Simulation summary

Task: estimate the r2SCAN result for monoclinic AuNaS (C2/m).
Answer: cell volume per atom 25.5 Å3/atom

Q: What does r2SCAN, for its lowest face give for tetragonal Ga₂Mg₂N₄Sr (P4/m)?
A: The E_surf is 1.19 J/m2 and the ionisation energy (IE) for this crystal face is 3.02 eV.

Task: estimate the r2SCAN result for rhombohedral N₄Si₃ (R3c).
Answer: bulk modulus 239 GPa
As measured, N4Si3 (β, P63/m) has a bulk modulus of 225 GPa (ceramic, sintered with 2 wt% Al2O3 and 6 wt% Y2O3, over 99.5% dense).

Q: What does r2SCAN+rVV10 give for monoclinic GeSnTe₂ (P2₁/m)?
A: The shear modulus G is 16 GPa and the Young modulus is 39 GPa.